First-principles data

compound; symmetry; case; theory; remark; result
zinc-blende GaP; F-43m; O on P's site next to S on P's site, charge +1, spin 1/2, about Cs symmetry, nucleus: P with 4 Ga at 2.36 Å, 5.98 Å from the atom with the most spin, mean of 2 alike; DD-PBE0 on HSE06 geometries; this charge is never the stable one; spin density integrated over the atom's Voronoi cell 0.018 electrons
monoclinic ZrO2; P21/c; C on O's site next to N on O's site, charge +2, spin 1/2, on the O site with 3 Zr at a mean 2.09 Å and the O site with 3 Zr at a mean 2.09 Å, about C1 symmetry, nucleus: O with 3 Zr at 2.08 to 2.18 Å, 2.64 Å from the atom with the most spin; r2SCAN on HSE06 geometries; -; "¹⁷O NQCC 0.63 MHz; spin density integrated over the atom's Voronoi cell 0.018 electrons"
SiO₂ (amorphous, surface OH: 4.1 nm⁻²); -; "band of the rock of CH2 bonded to two C (mixed with the rock of CH2 bonded to C and N; the higher in wavenumber of 2 such; 2 modes per cell) at the reacting site after the step O-H* + SiMe3(NC4H8) → O-SiMe2(NC4H8)* + CH4, 1.5 nm² cell"; r2SCAN+rVV10; "such values missed their lab check in r2SCAN+rVV10; one small patch, and a learned potential made the glass; the product may have lower forms"; "lowest harmonic normal-mode frequency within the band 853 cm^-1; highest harmonic frequency in the band 885 cm^-1"
amorphous phase of In-Ga-Zn-O with 1:4:1 cation stoichiometry; -; "O atom (bonded to 3 Ga; 2.83 Å from the defect) at an O vacancy (charge +2; the missing O was bonded to 1 In, 1 Ga and 1 Zn; nearest metals Ga at 2.0 Å, Zn at 2.3 Å, In at 2.8 Å, Ga at 3.1 Å and Zn at 3.1 Å)"; HSE06 on r2SCAN geometries; "such values missed their lab check; a learned potential made the glass; includes a lasting rearrangement of the glass"; C_Q (e²qQ/h) of ¹⁷O 5.65 MHz
(111) surface of aluminum, initially bare, with 14.5 hydrogen atoms added per square nanometer; -; recoil ejection of AlH from the surface, kick along the outward normal to the group AlH as a whole, which has 3 Al-H bonds to the surface and whose Al lies 1.58 Å below the highest atom, 0.83 nm² cell at 0 K, one trajectory after a recoil of 4.146 eV; r2SCAN molecular dynamics; -; "net potential-energy increase ΔEp after 9.99 fs 0.49 eV; net potential-energy increase ΔEp after 22.38 fs 1.35 eV; net potential-energy increase ΔEp after 36.94 fs 2.06 eV; net potential-energy increase ΔEp after 52.04 fs 2.41 eV; net potential-energy increase ΔEp after 69.55 fs 2.88 eV; net potential-energy increase ΔEp after 92.38 fs 2.91 eV"
a free-standing (-111) film of 6 cation layers cut from monoclinic (P21/c) ZrO2; -; bare, doped with 2 Dy for Zr and 1 O vacancy per 44 Å² cell, dopants in the outermost cation layer; r2SCAN+rVV10; "not checked against measurements; the k-mesh can miss a band edge; 4f levels left out"; "ionisation energy I for the face near the dopant sites 5.87 eV; energy from the valence band maximum to the vacuum level at the far face 6.85 eV; surface electron affinity on the side of the slab closer to the dopants 1.97 eV; surface electron affinity on the side of the slab furthest from the dopant atoms 2.95 eV; calculated band-gap energy (counting any surface states) 3.90 eV"
Br-doped Σ5 (310)[001] symmetric tilt grain boundary of bcc Mo; -; one solute atom per 0.78 nm²; DFT (r2SCAN); only its sign was checked against measurements; "Rice-Wang ΔW_sep per solute, no solute migration to a better surface site after cleavage (< 0 embrittling) -4.83 eV; ΔW_sep (solute at its as-cleaved surface site) -0.99 J m⁻²"
the gas-phase dissociation S(OiPr)2⁻ → S(OiPr) + OiPr⁻; -; -; ωB97M-V//ωB97X-D3(BJ); not checked against measurements; 0 K dissociation energy 1.12 eV
O interstitial near the Si(001) interface with Al₂O₃; -; 0.6 Å into the Si from interface 2, the lower (001) face of Si against Al2O3, bonded to 2 Si at charge 0, bonded to 2 Al at charge -2; DFT (r2SCAN); "one site in one model; one charge is only metastable; not converged with the cell's size; its depth differs with its charge; the same calculation in HSE06 missed its lab check"; "thermodynamic charge-state transition energy (0/-1) from the top of the silicon valence band 1.69 eV; thermodynamic charge-state transition energy (0/-2) from the top of the silicon valence band 1.05 eV"
indium gallium oxide (amorphous, 1 In per 1 Ga); -; O atom (bonded to 3 In and 1 Ga at 1.99 to 2.26 Å) (the lower in coupling of 2 such), defect-free, quenched sample 6; HSE06 on r2SCAN geometries; "such values missed their lab check; a learned potential made the glass"; C_Q (e²qQ/h) of ¹⁷O -2.05 MHz
indium zinc oxide (amorphous, 1 In per 3 Zn); -; "O atom (bonded to 1 In and 3 Zn; 3.16 Å from the defect) at interstitial H (charge -1; as H on metal; nearest metals Zn at 1.5 Å, Zn at 1.8 Å, Zn at 2.1 Å, Zn at 2.7 Å and Zn at 3.1 Å)"; DFT (r2SCAN); "such values missed their lab check; a learned potential made the glass; usually not the lowest form at this charge"; "C_Q (e²qQ/h) of ¹⁷O 3.20 MHz; ηQ 0.36"
Mo3Si; Pm-3n; Na migration by the vacancy mechanism, on Mo's site, paired with a vacancy of Mo; optB86b-vdW on r2SCAN geometries; not checked against measurements; solute–vacancy binding energy (positive = attractive) 1.01 eV